Computed values

At the HSE06 level, substitutional zinc (Zn_Al) near the interface in an amorphous Al2O3-on-InGaZn4O7 stack, both layers amorphous (d = 0.9 Å from interface 2 into a-Al2O3, local coordination 5 × O) (remark: one site in one model; the glass itself may hold the carrier; involves a charge at which the stack's own anions bond to each other; not converged with the cell's size; this method missed its lab check) shows a trap energy ET − EV for the +1/0 transition, with respect to the a-InGaZn4O7 valence band of 0.78 eV, an E_CBM(a-InGaZn4O7) − ε(+1/0) of 1.69 eV, a trap energy ET − EV for the +1/0 transition, with respect to the a-Al2O3 valence band of 0.83 eV and an E_CBM(a-Al2O3) − ε(+1/0) of 4.61 eV.
At the r²SCAN level, N_O + H near the interface of amorphous HfO2 on amorphous InGaZn4O7 (d_int = 2.7 Å (in a-InGaZn4O7, from interface #1)) (remark: one site in one model; one charge is only metastable; the passivant doesn't stay bonded at the defect; includes a wider rearrangement of the stack; an unsure charge correction; its depth differs with its charge; the same calculation in HSE06 missed its lab check) shows a trap energy ET − EV for the +4/+3 transition, with respect to the a-InGaZn4O7 valence band of 2.37 eV.